Calculated properties

Calculations on a 2D sheet of Bi4Se3Te3 (in the Bi4S3Te3 lattice) with PET-OMat-S+D3(BJ) (machine-learned potential) yield a lowest optical phonon at the zone centre (negative if imaginary) of 31.06 cm⁻¹. Calculations on MgZn2O3 (P6_3mc, hexagonal) with DFT-LDA yield a volume of 11.6 Å³/atom.